Computed values

Within AK13, a neutral Sr interstitial in SrCaGa4O8 [Imm2] (28-atom cell) is found to have a calculated widest gap near the Fermi level of 4.070 eV and a calculated gap between filled and empty levels of 4.070 eV.
Within HSE06, neutral v_P (site 5 of 5) in In6P5Sb [P3m1] (36-atom cell) is found to have a calculated gap between filled and empty levels of 0.000 eV.
Within PBEsol, P_O (site 2 of 3) in h-ferroferric oxide [Cmcm] (1 in 24) is found to have a density of states within about 0.4 eV of the Fermi level of 0.596 states/eV per atom, a spin polarisation near the Fermi level of -6.89 %, a net spin moment of the cell of 5.204 μB and a largest spin moment on one atom of 3.519 μB.
Within r2SCAN, Ba2TiRuO6 [Fm-3m] is found to have a formation energy of -2.73 eV/atom.
Neutral v_Pt (next to 10 Cu and 2 Pt) in Pt3Cu5 [Cmmm] (32-atom cell) was studied in HISS, where its density of states within about 0.4 eV of the Fermi level equals 0.308 states/eV per atom.
Within WC, ZnIn4P4S [R3m] is found to have a calculated smallest direct gap of 0.575 eV.
A neutral B-on-Al antisite in Ga3Al2B3P8 [P222] (32-atom cell) was studied in r2SCAN, where its mean outward shift of the defect site's first shell of neighbours equals -0.248 Å and its largest shift of a host atom equals 0.271 Å.
The (110) surface of K2PdF4 [C2/m] (5.0 Å film) was studied in r2SCAN, where its calculated band gap equals 2.37 eV.
the CdZn3Se2Te2 (11-20) surface [R3m] (8.4 Å film) was studied in HSE06, where its mean distance to the nearest neighbour equals 2.516 Å, its distance between the film's outermost nuclei equals 6.997 Å and its shortest distance between two atoms equals 2.397 Å.
Within OFR2, neutral v_Pd (next to 6 Nb and 6 Pd) in Nb4Pd5 [I4/mmm] (27-atom cell, Nb-rich) (remark: doubtful: it includes the strain energy of another functional's geometry) is found to have a formation energy of 1.63 eV.
Within HISS, La2Fe2SiGe3 [Pm] (remark: doubtful: it includes the strain energy of another functional's geometry) is found to have an energy of mixing from LaFeSi2 and LaFeGe2 in the P21/m structure of -34.55 meV/atom.
Within mBEEF, the (100) surface of CaMnSb2 [P4/nmm] (6.4 Å film) (remark: not the ground state; doubtful: it includes the strain energy of another functional's geometry) is found to have a surface energy of 0.89 J/m2.
Y4Ni2InSn4 [P-1] was studied in r2SCAN, where its lattice constant a equals 4.541 Å, its lattice constant b equals 7.409 Å and its lattice constant c equals 8.331 Å.
MgCu2SnSe4 [P-42m] was studied in MACE-MPA-0 (machine-learned potential), where its elastic constant C44 equals 24.36 GPa and its Poisson's ratio (Hill average) equals 0.341.
In3AlGaP2As3 [Pm] was studied in MACE-MPA-0 (machine-learned potential), where its shear modulus (Hill average) equals 26.32 GPa, its Young's modulus (Hill average) equals 69.10 GPa, its highest zone-centre vibration of the computed cell equals 345.3 cm⁻¹, its energy of mixing from In3Ga2P2As3 and In3Al2P2As3 in the R3m structure equals 0.089 meV/atom, its Poisson's ratio (Hill average) equals 0.312 and its Vickers hardness (empirical estimate) equals 3.975 GPa.
Within optB86b-vdW, Au_Ir (site 1 of 2) in TaIr [Pmma] (1 in 12) (remark: doubtful: it includes the strain energy of another functional's geometry) is found to have a substitution energy of 1.17 eV.
Within HSE06, As_O (site 1 of 4) in Ba2ZnO3 [C2/c] (1 in 12) is found to have a calculated gap between filled and empty levels of 0.000 eV.
the Pt2NiSi4 (11-20) surface [R-3m] (5.7 Å film) was studied in HISS, where its density of states within about 0.2 eV of the Fermi level equals 0.286 states/eV per atom.
Within PBEsol, TaNb2Mo8 [C2/m] is found to have a formation energy of -0.10 eV/atom.
Sn_Cu in tetragonal SrCuO2 (1 in 8) was studied in r2SCAN (remark: doubtful), where its substitution energy equals -0.84 eV.
Within r2SCAN, the Cs6AlSb3 (010) surface [P2_1/m] (6.4 Å film) is found to have a mean distance to the nearest neighbour of 3.270 Å, a distance between the film's outermost nuclei of 4.374 Å and a shortest distance between two atoms of 2.614 Å.
Sn_Ga in HfFeCoGa [F-43m] (1 in 8) was studied in PBEsol, where its substitution energy equals 0.56 eV.
the Mg8Au3Sn2 (110) surface [Cmmm] (7.6 Å film) was studied in PBEsol, where its density of states within about 0.2 eV of the Fermi level equals 0.491 states/eV per atom.
Ag_Mg (next to 2 Al, 2 In and 8 Mg) in ordered Mg3In0.5Al0.5 [P4/mmm] (16.7% Ag) was studied in WC, where its density of states within about 0.4 eV of the Fermi level equals 0.390 states/eV per atom.
the Y3Cu2In3 (10-10) surface [P-62m] (6.5 Å film) was studied in PBEsol, where its work function equals 3.33 eV.
La substituting for Ca in CaPd3Au2 [P6/mmm] (1 in 6) was studied in PBEsol, where its density of states within about 0.4 eV of the Fermi level equals 0.546 states/eV per atom.
Within SCAN+rVV10, Mn5Al8 [R3m] (remark: doubtful) is found to have a density of states within about 0.4 eV of the Fermi level of 0.531 states/eV per atom, a spin polarisation near the Fermi level of -24.53 % and a largest spin moment on one atom of 2.690 μB.
Within HSE06, Ti3Ir2Ge3 [P-62m] is found to have a density of states within about 0.4 eV of the Fermi level of 0.471 states/eV per atom.
The (110) surface of CsUAuTe3 [Cmcm] (8.4 Å film) was studied in r2SCAN, where its ionization energy equals 4.45 eV.
Within HSE06, the RhPt4Al5 (101) surface [P4/m] (8.5 Å film) is found to have a calculated band gap of 0.00 eV.
Within SevenNet-l3i5 (machine-learned potential), Y2FeCo3 [P6_3/mmc] is found to have a volume of 15.8 Å³/atom.
Within PBEsol, the Ni2AlP (010) surface [P2_1/c] (8.2 Å film) is found to have a surface energy of 1.69 J/m2.